## aluminum indium gallium antimonide AlInGaSb3 (P1)
WC results
remark: doubtful: it includes the strain energy of another functional's geometry
E_mix (ref. In2GaSb3 and Al2GaSb3, both Cc): 1.807 meV atom⁻¹